DFT results

Q: What does DFT (r2SCAN) give for MoCoP in Pnma?
A: The atomic volume is 11.9 A^3/atom.

Task: estimate the PET-OMat-S (machine-learned potential) result for MnGaAl<sub>2</sub> in I4/mmm.
Answer: atomic volume 14.2 A^3/atom